With HISS, we obtain for an O vacancy with added F near the interface of monoclinic HfO2(001) on amorphous SiO2 (0.6 Å into the amorphous SiO2 from interface 1) (remark: one site in one model; a metastable level in HSE06; the same calculation in HSE06 missed its lab check) a thermodynamic transition level ε(+1/0) referenced to the valence band maximum of monoclinic HfO2 of 6.07 eV.